Compound; Space group; Case; Method; Remark; ¹⁸⁹Os HFC constant a_iso [MHz]
cubic MgO; Fm-3m; Os replacing Mg (OsMg), charge +1, spin 1/2, about D4h symmetry, nucleus: Os with 6 O at 2.07 to 2.14 Å, part of the defect and with the most spin; HSE06; "transition-metal guests' couplings missed their lab check; much of the isotropic part may be the PAW potential's error; the PAW potential made test molecules' isotropic parts too large; the orbital term is left out, and may be large; the isotropic part lacks core polarization; in a test radical the isotropic part was over 25% off the all-electron value"; -338